compound  case  method  remark  N↑ − N↓ in the atom's Voronoi cell [electrons]
m-hafnia  Sc substitutional on Hf complexed with a S substitutional on O, charge 0, spin 1/2, on the O site with 3 Hf at a mean 2.08 Å, about C1 symmetry, nucleus: Hf with 6 O at 2.07 to 2.19 Å and 1 S at 2.44 Å, 2.44 Å from the atom with the most spin  r2SCAN on HSE06 geometries  this charge is never the stable one  -0.003